{"formula": "Cs2Ga2AsPO", "sg": "Cm", "xc": "r2SCAN+D3(BJ)", "remark": "doubtful: it includes the strain energy of another functional's geometry", "enthalpy of mixing ΔH_mix from the C2/m end members Cs2Ga2As2O and Cs2Ga2P2O [meV per atom]": 3.307}